Calculated properties

formula & space group & case & functional & calculated band gap [eV] \\
\hline
Pt3Cu4 & C2/m & - & HSE06 hybrid DFT & 0.0 \\
CoPtCu$_4$ & P-3m1, trigonal & (10-10) facet, t$_{film}$ = 9.0 Å & DFT-LDA & 0.0 \\
Ag$_6$ZnGa$_5$ & C2/m, monoclinic & - & r2SCAN meta-GGA & 0.0 \\
Ni$_6$Sn$_4$InBi & Amm2, orthorhombic & - & PBEsol+DMFT & 0.0 \\
LaZnRhGe$_2$ & I-4m2, tetragonal & (100) facet, t$_{film}$ = 4.2 Å & optB88-vdW & 0.0 \\
Ta$_2$Nb$_2$C$_3$ & R-3m, rhombohedral & - & HSE06 hybrid DFT & 0.0 \\
Sr$_2$CoPtO$_6$ & - & (100)-oriented film, ≈8 Å thick, O → Se substitution at the outermost O sites & HSE06 hybrid DFT & 0.0 \\
LiZrRhPb & F-43m, cubic & (110) facet, t$_{film}$ = 13.7 Å & HISS+SOC & 0.3 \\
Ag$_4$Cu & P4/mmm, tetragonal & (110) facet, t$_{film}$ = 4.0 Å & HSE06 hybrid DFT & 0.0 \\
LaCrS$_3$ & Pnma, orthorhombic & (001) facet, t$_{film}$ = 6.5 Å & HSE06 hybrid DFT & 1.8 \\
Ti5V7 & P-3m1 & (10-10) surface, 12.9 Å film & HSE06 hybrid DFT & 0.0 \\
YSnSi & Fdd2, orthorhombic & - & HISS & 0.0 \\